First-principles data

[r2SCAN meta-GGA] Zr8N2O (C2/m, no. 12): mean density of states in a window of roughly ±0.4 eV centred on E_F = 0.561 states/eV per atom
[r2SCAN meta-GGA] La2VRh3As4 (C222, no. 21), substitutional Si on the As site (site 2 of 3), 1/12 substitution: mean density of states in a window of roughly ±0.4 eV centred on E_F = 0.468 states/eV per atom, spin polarization near E_F = 9.16 %, M_tot per cell = 6.873 Bohr magnetons, maximum spin magnetic moment on a single atom = 2.227 Bohr magnetons
[r2SCAN meta-GGA] Ca4IrPt (C2/c): mean density of states in a window of roughly ±0.4 eV centred on E_F = 0.419 states/eV per atom
[GGA-PBEsol] LaAg3Al2 (P6/mmm, no. 191), substitutional Zn on the Al site, 1/12 substitution: mean density of states in a window of roughly ±0.4 eV centred on E_F = 0.573 states/eV per atom
[GGA-PBEsol] MgRuNiGa (F-43m, no. 216), neutral antisite Mg on the Ga sublattice, cell size N_atoms = 32: mean density of states in a window of roughly ±0.4 eV centred on E_F = 0.511 states/eV per atom
[HSE06 hybrid DFT] Zr5Al2Sb (Fmmm, no. 69), substitutional Sn on the Sb site, 1/4 substitution: mean density of states in a window of roughly ±0.4 eV centred on E_F = 0.802 states/eV per atom
[HSEsol] CaPd4Al6 (P-6m2), neutral Pd interstitial, 33-atom cell: mean density of states in a window of roughly ±0.4 eV centred on E_F = 0.267 states/eV per atom
[mBEEF] RuIr2Co (I-4m2), Mn substituting for Ir (site 1 of 2), 1 in 16: mean density of states in a window of roughly ±0.4 eV centred on E_F = 0.966 states/eV per atom, spin polarization near E_F = 2.78 %, maximum spin magnetic moment on a single atom = 3.092 Bohr magnetons
[TM] Ca5Ir3O12 (P-62m, no. 189), substitutional Mn on the Ir site, 1/6 substitution (remark: doubtful: the cells may be in different spin or electronic states, so their differences needn't come from the stated change): mean density of states in a window of roughly ±0.4 eV centred on E_F = 0.301 states/eV per atom
[mTASK] Nb10Ga6C (P-31m, no. 162): mean density of states in a window of roughly ±0.4 eV centred on E_F = 0.491 states/eV per atom
[optB88-vdW] Ba2Ag6As5 (I4/mmm), neutral Ba vacancy, 26-atom cell: mean density of states in a window of roughly ±0.4 eV centred on E_F = 0.299 states/eV per atom
[GGA-PBEsol] Mg2Cr2Fe4B7C (C2/m, no. 12), dopants far apart: mean density of states in a window of roughly ±0.4 eV centred on E_F = 0.527 states/eV per atom, spin polarization near E_F = -10.68 %, M_tot per cell = 8.068 Bohr magnetons, maximum spin magnetic moment on a single atom = 1.100 Bohr magnetons, pair interaction energy E_int (negative values indicate attraction) = -0.008 eV
[HSE06 hybrid DFT] SrRhZnIn (R3m), neutral Rh-on-In antisite, 32-atom cell (remark: doubtful: the average over energy may be far from the value at the Fermi level itself, and can even change the other way): mean density of states in a window of roughly ±0.4 eV centred on E_F = 0.464 states/eV per atom
[HSE06 hybrid DFT] MgScCo4B4 (P4/mmm, no. 123), neutral vacancy on the Sc sublattice, cell size N_atoms = 40: mean density of states in a window of roughly ±0.4 eV centred on E_F = 0.214 states/eV per atom
[GGA-PBEsol] Mo2Si (P-31m, no. 162): mean density of states in a window of roughly ±0.4 eV centred on E_F = 0.522 states/eV per atom
[HSE06 hybrid DFT] Ti6Ir7Al16 (Fm-3m), Zn substituting for Al (13-fold site), 1 in 16 (remark: doubtful): mean density of states in a window of roughly ±0.4 eV centred on E_F = 0.462 states/eV per atom
[HSE06 hybrid DFT] GaAl3N2As2 (Cmm2): mean density of states in a window of roughly ±0.4 eV centred on E_F = 0.096 states/eV per atom
[GGA-PBEsol] HfZr2NbN4 (P2/m, no. 10), substitutional O on the N site (next to 2 Hf, 1 Nb and 3 Zr), 1/16 substitution: mean density of states in a window of roughly ±0.4 eV centred on E_F = 0.351 states/eV per atom
[HSE06 hybrid DFT] VTaCSi (P-3m1, no. 164), neutral interstitial Ta, cell size N_atoms = 32: mean density of states in a window of roughly ±0.4 eV centred on E_F = 0.342 states/eV per atom
[GGA-PBEsol] TiMo4 (R-3m, no. 166): mean density of states in a window of roughly ±0.4 eV centred on E_F = 0.590 states/eV per atom
[GAM] Sc3Ga (Pm-3m, no. 221): mean density of states in a window of roughly ±0.4 eV centred on E_F = 1.344 states/eV per atom
[DFT-LDA] Ga2SnBi2 (I4/mmm), Ag substituting for Bi, 1 in 10: mean density of states in a window of roughly ±0.4 eV centred on E_F = 0.476 states/eV per atom
[r2SCAN meta-GGA] VPt2Pd (P4/mmm, no. 123), neutral N at an interstitial site, cell size N_atoms = 32: mean density of states in a window of roughly ±0.4 eV centred on E_F = 0.878 states/eV per atom, spin polarization near E_F = 51.48 %, M_tot per cell = 12.2 Bohr magnetons, maximum spin magnetic moment on a single atom = 1.724 Bohr magnetons
[r2SCAN+rVV10] Fe4CoNi15 (P4/mmm, no. 123): mean density of states in a window of roughly ±0.4 eV centred on E_F = 0.711 states/eV per atom, spin polarization near E_F = -62.52 %, maximum spin magnetic moment on a single atom = 3.185 Bohr magnetons
[DFT-LDA] Co3Cu3S8 (R-3m, no. 166), neutral vacancy on the Co sublattice, cell size N_atoms = 28: mean density of states in a window of roughly ±0.4 eV centred on E_F = 0.588 states/eV per atom
[r2SCAN+SOC] Ti2GaN MAX phase, substitutional Mo on the Ti site, 1/16 substitution: mean density of states in a window of roughly ±0.4 eV centred on E_F = 0.421 states/eV per atom
[optPBE-vdW] neptunium disilicide (C2/c, no. 15), substitutional Nb on the Np site, 1/8 substitution: mean density of states in a window of roughly ±0.4 eV centred on E_F = 1.505 states/eV per atom, spin polarization near E_F = 8.20 %, M_tot per cell = 3.914 Bohr magnetons, maximum spin magnetic moment on a single atom = 3.533 Bohr magnetons
[GAM] Ag3Cu7 (R-3m), Mg substituting for Ag (next to 9 Ag and 3 Cu), 11.1% Mg: mean density of states in a window of roughly ±0.4 eV centred on E_F = 0.284 states/eV per atom
[HSE06 hybrid DFT] LaYPS (R3m, no. 160), substitutional Cl on the S site, 1/7 substitution: mean density of states in a window of roughly ±0.4 eV centred on E_F = 0.304 states/eV per atom
[GGA-PBEsol] AuAg2In4 (P-1, no. 2): mean density of states in a window of roughly ±0.4 eV centred on E_F = 0.379 states/eV per atom
[GGA-PBEsol] Sr2PdGa10 (I4/mmm, no. 139), substitutional Ba on the Sr site, 1/4 substitution (remark: doubtful: it relaxed to a cell whose proportions differ from the given one's by over 8%): mean density of states in a window of roughly ±0.4 eV centred on E_F = 0.286 states/eV per atom
[GGA-PBEsol] Ag15InSn4 (P4/mmm, no. 123), neutral interstitial In, cell size N_atoms = 40: mean density of states in a window of roughly ±0.4 eV centred on E_F = 0.311 states/eV per atom